Task: estimate the AM05 result for V3Mo2 (R-3m, #166) (-2.25% uniaxial strain parallel to [0001]).
Answer: volume 13.7 Å^3/atom

Task: estimate the TM result for YBiO2F2 (P-4m2).
Answer: volume 14.0 Å^3/atom

Q: What does PBEsol+DMFT give for CrCu5 (Cmmm, #65)?
A: The largest long-lived d-shell local moment in the paramagnetic state is 4.081 μB and the maximum equal-time d-shell moment is 4.199 μB.

Q: What does GGA-PBEsol give for K2LuAlO4 (P2/m, #10)?
A: The volume is 13.2 Å^3/atom.

Q: What does r²SCAN+SOC give for V5Ru (Cmmm)?
A: The volume is 13.2 Å^3/atom.

Task: estimate the HSE result for Ga2Sc3N5 (C2/m).
Answer: formation energy -1.25 eV atom⁻¹

Q: What does GGA-PBEsol give for Ag3TaSSe3 (R3m, #160)?
A: The hole eff. mass (directional harmonic avg.) is 0.622 m0, the Hill shear modulus is 12.57 GPa, the Hill-averaged Young's modulus is 32.55 GPa, the C11 is 40.87 GPa and the C12 is 15.59 GPa.

Q: What does WC give for Cd4ZnSeTe4 (R3m, #160)?
A: The volume is 31.4 Å^3/atom.

Q: What does HSE give for Ag2In2Se3S (C2, #5)?
A: The mixing enthalpy with respect to I-42d AgInSe2 and I-42d AgInS2 is 2.263 meV atom⁻¹.

Q: What does r²SCAN+rVV10 give for Cr2Co (Fd-3m, #227) (-1% (111) biaxial strain)?
A: The volume is 11.0 Å^3/atom.

Task: estimate the GGA-PBEsol result for YSbO3 (R3m, #160).
Answer: volume 17.5 Å^3/atom

Q: What does r²SCAN+D3(BJ) give for SrMgZnAl2 (I-4m2)?
A: The density of states within about 0.2 eV of the Fermi energy is 0.417 states/eV per atom.

Task: estimate the HSE result for Y3PtAl3Sn2 (P-62m, #189).
Answer: calculated E_gap 0.00 eV

Q: What does PBEsol+SOC give for Mg2BN2I (C2/c, #15)?
A: The volume is 16.3 Å^3/atom.

Q: What does GGA-PBEsol give for MAX-phase Mo2GaC (+2% (0001) biaxial strain)?
A: The min. optical phonon freq. at Γ (imag. as negative) is 83.78 cm⁻¹.

Task: estimate the B1WC result for BaAl2O4 (P6322).
Answer: calculated E_gap 5.45 eV
In the lab, BaAl2O4 (P63) shows a band gap of 5.8 eV (approximate).